* platinum dialuminide (PtAl2) (I4/mcm), (100) surface plane, film thickness 12.2 Å: DFT (PBE) calculated band gap 0.0 eV; vs experiment: bulk PtAl2 (Fm-3m): band gap = 0 eV (a metal, no gap)
* Ge2 Si1 Sn1 (Fmm2), (010) surface plane, 14.8 Å thick hydrogen-passivated film: DFT (PBEsol) calculated band gap 0.3 eV